crystal & system & functional & remark & result \\
\hline
molybdenum (211) surface, bare before adsorption, with 4.1 × 10¹⁴ S atoms/cm² adsorbed & lateral cell area of 0.97 nm² & r²SCAN+rVV10 & r2SCAN+rVV10's magnetism here may be an artefact & Q$_{Bader}$ (mean) of added S bound to 4 Mo -0.98 e; mean S-Mo bond distance for added S coordinated to 4 Mo 2.503 Å \\
β-Si$_{3}$N$_{4}$(10-10) slab with 2.3 HBr adsorbed per nm² of its initially bare face & lateral cell area of 1.32 nm² & r²SCAN+rVV10 & a rebuilt layer, which a real surface needn't reach & Q$_{Bader}$ (mean) of added H bound to 1 N 0.44 e; mean H-N bond distance for added H coordinated to 1 N 1.016 Å \\